diamond cubic Si, point defect Tcᵢ, charge -1, spin 1, about Td symmetry, nucleus: Tc with 10 Si at 2.44 to 2.72 Å, part of the defect and with the most spin by hybrid DFT (HSE06) (remark: transition-metal guests' couplings missed their lab check; sensitive to the k-mesh; the orbital term is left out, and may be large) => smallest-magnitude principal value of the ⁹⁹Tc hyperfine tensor -175 MHz, principal value of A(⁹⁹Tc) second largest in magnitude -175 MHz, ⁹⁹Tc hyperfine A-tensor eigenvalue with the largest absolute value -175 MHz, core-polarisation contribution to the ⁹⁹Tc Fermi contact term -40.0 MHz